Calculated properties

GaIn7S8 in Pm, no. 6
functional: AM05
remark: doubtful: it includes the strain energy of another functional's geometry
ΔHf: -0.47 eV/atom

CoMnTiGe in F-43m, no. 216
functional: optPBE-vdW
remark: doubtful: it includes the strain energy of another functional's geometry
ΔHf: -0.42 eV/atom

Mg2HfZr3In2 in Fmmm
functional: PET-OMat-S (machine-learned potential)
ΔHf: -0.15 eV/atom

CoFeTe4 in P2/m, no. 10
functional: r²SCAN+rVV10
ΔHf: -0.10 eV/atom

La4PSe3 in I4/mmm, no. 139
functional: DFT-HSE06
ΔHf: -2.15 eV/atom

MnCo5Ga6 in Immm
functional: DFT-r2SCAN
ΔHf: -0.17 eV/atom

Mo2Sn2S5Se3 in Cm, no. 8
functional: PET-MAD-S 1.6+D3(BJ) (machine-learned potential)
ΔHf: -0.52 eV/atom

Ga2Au3Pd3Sr2 in C2/m, no. 12
functional: SCAN
remark: doubtful: it includes the strain energy of another functional's geometry
ΔHf: -0.71 eV/atom

Pt2SnS6 in C2/m, no. 12
functional: r²SCAN+D3(BJ)
ΔHf: -0.55 eV/atom

Hg3SnS4 in I-42m, no. 121
functional: SG4
remark: doubtful: it includes the strain energy of another functional's geometry
ΔHf: -0.11 eV/atom

TaHf2S4Se2 in C2/m, no. 12, nanosheet, number of layers: 1
functional: r²SCAN+D3(BJ)
ΔHf: -1.44 eV/atom

Nb2TaSi2 in P4/mbm, no. 127
functional: SOGGA
remark: doubtful: it includes the strain energy of another functional's geometry
ΔHf: -0.76 eV/atom